DFT results

Calculations on Eu4CmO(BO3)3 (No. 8) with r²SCAN yield a magnitude of the Eu spin magnetic moment with spin-orbit coupling of 6.66 μ_B, a Cm-site μ_spin magnitude (incl. SO coupling) of 6.15 μ_B and a net spin magnetisation including spin-orbit coupling of 21.07 μB per formula unit.

Calculations on Eu3Rh2B2N3 (No. 139) with r²SCAN yield a perceptual lightness L* of 72, a CIELAB red-green coordinate a* of 1, a CIELAB b* (+ yellow, − blue) of 8 and a CIELAB chroma C* of 8.

Calculations on CaIrIn2Al2 (No. 51) with r²SCAN yield an absorptive part of the interband relative permittivity at 3 eV of 18 and an absorptive part of the interband relative permittivity at 5 eV of 7.8.

Calculations on Ti3Co4Ge2Si2 (Immm) with r²SCAN yield a logarithmic volume derivative of the magnetic moment of 4.68 and a modulus of hydrostatic compression of 172 GPa.

With r²SCAN, we obtain for CuZrSnS4 (No. 74) a bulk resistivity times mean free path along the axis where the product is largest of 46.8 ×10⁻¹⁶ Ω m².

With r²SCAN, we obtain for SrAg2GeSeS3 (P1) a bulk modulus B of 44 GPa.

With r2SCAN+U+rVV10, we obtain for Li2CoI4 (No. 121) a V/N of 34.2 A^3/atom.

Calculations on the Mössbauer hyperfine parameters of 121Sb in CsKLi4Sb2 (No. 25) with r2SCAN+rVV10 yield an average isomer shift relative to InSb of 1.66 mm/s.

With r2SCAN+rVV10 shifted to the HSE06 gap, we obtain for USn2Se4 (No. 55) an a-axis refractive index at 589 nm of 3.31, a RI at 589 nm (along b) of 3.01 and a n (E ∥ c, λ = 589 nm) of 3.42.

Calculations on Ca2Co12P7 (No. 174) with r²SCAN yield a bulk modulus B of 183 GPa.

With r²SCAN, we obtain for SrScGa2Al2 (No. 164) an average Sr Bader charge of 1.31 e, an average Sc Bader charge of 1.41 e, an average Ga Bader charge of -2.03 e and an average Al Bader charge of 0.67 e.

With r2SCAN+U, we obtain for RaMn2Cm2O7 (No. 139) a radium electric field gradient (Vzz) of 23.4 ×10²¹ V/m², a quadrupole asymmetry parameter for radium of 0.00, a manganese electric field gradient (Vzz) of 0.74 ×10²¹ V/m², a quadrupole asymmetry parameter for manganese of 0.00, a magnitude of CQ(Mn) of 5.94 MHz and a highest-frequency Mn NQR line of 1.78 MHz.

Calculations on K3Bi (P63cm) with r2SCAN+rVV10 yield a ρ of 3.08 g/cm³. In the lab, K3Bi (hexagonal, P63/mmc) shows a density of 2.98 g/cm³ (calculated (X-ray) density).

With r2SCAN+rVV10, we obtain for C16H16Np (P21/c) a V/N of 9.3 A^3/atom.

With r2SCAN+rVV10, we obtain for La6Sb3Te2Se (C2/m) a DOS at EF of 0.41 per eV per atom.

Calculations on K2S3O6 (No. 62) with r²SCAN yield a mean atoms-in-molecules (AIM) basin volume for K of 20.1 Å³, a mean atoms-in-molecules (AIM) basin volume for S of 12.7 Å³ and a mean atoms-in-molecules (AIM) basin volume for O of 18.4 Å³.